Calculated properties

RPBE predicts that a cobalt adatom on molybdenum (100) (remark: the same calculation in r2SCAN+rVV10 missed its lab check on metal adatoms; the program warned about an electronic state; functionals disagree on its spin) has an E_ads (vs. isolated atom, negative = bound) of -4.160 eV.
r2SCAN+rVV10 gives a single Co atom adsorbed on the Ru(0001) surface at 1/4 ML S coverage (remark: this method missed its lab check on metal adatoms; the added element's arrangement is assumed) an E_ads (vs. isolated atom, negative = bound) of -3.901 eV.
r2SCAN+rVV10 gives a lone Cu adatom on an Sb-doped Cu(111) surface (1/4 of top-layer sites substituted) (remark: this method missed its lab check on metal adatoms; the added element's arrangement is assumed) an E_ads (vs. isolated atom, negative = bound) of -2.784 eV.
r2SCAN+rVV10 predicts that a single Pt adatom on one layer of pseudomorphic Pt on W(110) (remark: this method missed its lab check on metal adatoms; the added element's arrangement is assumed) has an E_ads (vs. isolated atom, negative = bound) of -4.870 eV.